First-principles data

transition-state theory on ωB97M-V//r2SCAN+rVV10 run on a-HfO2 slab with 6.7 surface OH per nm², reaction HfCl4 → HfCl3* + Cl* at a full inhibitor layer of benzenethiol (bound by PhSH + OH* → C6H5S* + H2O; 4.2 per nm²), less one molecule per cell,, 1.19 nm² cell, gas at 10 Pa (remark: not checked against measurements; one patch of a glass that a learned potential made; the top may be a constrained point on the way into the layer; with estimated vibrations) finished: log10 of the forward rate constant from the adsorbed state (s⁻¹) at 250 °C = 2.9